First-principles data

compound & space group & case & functional & r_min(F–Al), charge state q = +1 [Å] & r_min(F–Al), charge state q = 0 [Å] & r_min(F–Al), charge state q = -1 [Å] \\
\hline
cubic Al8SbAs7 & F-43m & F interstitial (F_i), chemically ordered alloy & DD-RSH-CAM & 1.73 & 1.83 & 2.03 \\